Compound; Symmetry; Theory; Result
PdNb2S4Se2; C2/m; MGGAC; calculated VBM–CBM gap 0.00 eV
Lu2InGaN4; Amm2; DFT-HSE06; calculated direct band gap 2.423 eV